{"formula": "the reaction Al(Cp)* → Al* + (Cp)* on Al-terminated NiAl(100)", "xc": "harmonic transition-state theory on r²SCAN+rVV10//rev-vdW-DF2", "remark": "the same calculation in rev-vdW-DF2 missed its lab check on barriers; the barrier may be far too high, as the path may not begin at the reactant's lowest pose", "base-10 logarithm of the per-site reverse rate constant in s⁻¹ at 300 °C and unit coverages": -2.0, "log10 of the reaction probability per incident gas molecule at 300 °C": 0.0}
{"formula": "the reaction SiH2I2* → SiH2I* + I* on Si-terminated PtSi(011) (axes b < a < c) precovered with 4.4 PF3 per nm²", "case": "1.58 nm² cell", "xc": "harmonic transition-state theory on r²SCAN+rVV10//rev-vdW-DF2", "remark": "the same calculation in rev-vdW-DF2 missed its lab check on clean surfaces' barriers; the layer rearranges into a lower form than its reference; an adsorbed state may be short-lived; the surface itself rearranges; the layer rearranges into a higher form than its reference, and a lower one may exist; the layer has a lower arrangement that the search missed; the search may have missed a lower arrangement of the layer", "base-10 logarithm of the per-site reverse rate constant in s⁻¹ at 300 °C and unit coverages": 1.2}
{"formula": "the reaction HCOOH* → HCOO* + H* on Ru(10-15) precovered with 2.4 Me-amd per nm²", "case": "1.69 nm² cell, Me-amd: N,N'-dimethylacetamidinate", "xc": "harmonic transition-state theory on RPBE//rev-vdW-DF2", "base-10 logarithm of the per-site reverse rate constant in s⁻¹ at 300 °C and unit coverages": 3.3}
{"formula": "the reaction Ir(Cp)* + O* → Ir(cyclo[CCHCHCHCH])* + OH* on Ir(111)", "xc": "harmonic transition-state theory on RPBE//rev-vdW-DF2", "remark": "an adsorbate's ring lies on the surface, and has nearly left its metal", "base-10 logarithm of the per-site reverse rate constant in s⁻¹ at 300 °C and unit coverages": 9.9}
{"formula": "the reaction Rh(cyclo[CCHCHCHCH])(cod)* → Rh(cod)* + cyclo[CCHCHCHCH]* on Rh(100)", "case": "cod: 1,5-cyclooctadiene", "xc": "harmonic transition-state theory on r²SCAN+rVV10//rev-vdW-DF2", "remark": "the same calculation in rev-vdW-DF2 missed its lab check on barriers", "base-10 logarithm of the per-site reverse rate constant in s⁻¹ at 300 °C and unit coverages": 11.8}
{"formula": "dissociation of adsorbed cyclo[CH(SiCl)CHCHCHCH] into adsorbed Cp and adsorbed SiCl on Sc/Si-terminated ScSi(010), with axes c < a < b", "xc": "harmonic transition-state theory on RPBE//rev-vdW-DF2", "remark": "a bond is so stretched that an adsorbate may be little more than its pieces; the path may rise further; only an estimate, as no saddle converged", "base-10 logarithm of the per-site reverse rate constant in s⁻¹ at 300 °C and unit coverages": -9.7}
{"formula": "the reaction Mo(C6H6)* → Mo* + C6H6* on Mo(321) precovered with 16.2 O per nm²", "case": "1.11 nm² cell", "xc": "harmonic transition-state theory on optB88-vdW//rev-vdW-DF2", "remark": "the same calculation in rev-vdW-DF2 missed its lab check on clean surfaces' barriers; the surface itself rearranges; the layer rearranges into a higher form than its reference, and a lower one may exist; a lower path may have been missed; only an estimate, as no saddle converged", "base-10 logarithm of the per-site reverse rate constant in s⁻¹ at 300 °C and unit coverages": 13.1}
{"formula": "the reaction Ti(CH3C(CH3)O)* → Ti* + CH3C(CH3)O* on Si/Ti-terminated Ti5Si3(0001)", "xc": "harmonic transition-state theory on rev-vdW-DF2", "remark": "this method missed its lab check on barriers; the program warned about an electronic state", "base-10 logarithm of the per-site reverse rate constant in s⁻¹ at 300 °C and unit coverages": 8.0}
{"formula": "the reaction SiH2Cl2* → SiH2Cl* + Cl* on Ni/Si-terminated NiSi(111) precovered with 1.9 dmap per nm²", "case": "1.54 nm² cell, dmap: 1-dimethylamino-2-propoxide", "xc": "harmonic transition-state theory on optB88-vdW//rev-vdW-DF2", "remark": "the same calculation in rev-vdW-DF2 missed its lab check on clean surfaces' barriers; the layer has a lower arrangement that the search missed; the barrier may be too high, as the path starts above the reactants' lowest state; only an estimate, as no saddle converged", "base-10 logarithm of the per-site reverse rate constant in s⁻¹ at 300 °C and unit coverages": -4.3, "log10 of the reactive sticking probability at 300 °C, assuming no blocking by the layer": -5.3}
{"formula": "dissociation of adsorbed AlH(CH₃)₂ into adsorbed AlH(CH₃) and CH₃ on the Al-terminated (001) surface of θ-CuAl₂ carrying 2.2 1-dimethylamino-2-propoxide (dmap) ligands per nm²", "case": "1.83 nm² cell, dmap: 1-dimethylamino-2-propoxide", "xc": "harmonic transition-state theory on RPBE//rev-vdW-DF2", "remark": "the surface itself rearranges; the layer rearranges into a higher form than its reference, and a lower one may exist", "base-10 logarithm of the per-site reverse rate constant in s⁻¹ at 300 °C and unit coverages": 1.9, "log10 of the reactive sticking probability at 300 °C, assuming no blocking by the layer": -14.1}
{"formula": "HI* → H* + I* bond scission on Si-terminated NiSi₂ (111) pre-covered with 6.9 I nm⁻²", "case": "in-plane cell area 1.15 nm²", "xc": "harmonic transition-state theory on RPBE//rev-vdW-DF2", "base-10 logarithm of the per-site reverse rate constant in s⁻¹ at 300 °C and unit coverages": 3.2}
{"formula": "step RuCl₄* → RuCl₃* + Cl* on Si-precovered CsCl-type RuSi(110) (Ru/Si termination, 14.4 Si nm⁻²)", "case": "in-plane cell area 0.97 nm²", "xc": "harmonic transition-state theory on optB88-vdW//rev-vdW-DF2", "remark": "the same calculation in rev-vdW-DF2 missed its lab check on clean surfaces' barriers; the surface itself rearranges; the layer rearranges into a higher form than its reference, and a lower one may exist; an adsorbed state may be short-lived; no saddle was found on the path; further bonds break past the saddle", "base-10 logarithm of the per-site reverse rate constant in s⁻¹ at 300 °C and unit coverages": -27.3}